Simulation summary

Task: estimate the r²SCAN+rVV10 result for HCHO on a suspended single layer of MoS2 (non-dissociative adsorption, θ = 0.72 nm⁻²).
Answer: shortest nonbonded distance from adsorbate C to surface S 3.23 Å, largest change in C-O bond length on adsorption 0.002 Å and largest change in C-H bond length on adsorption 0.002 Å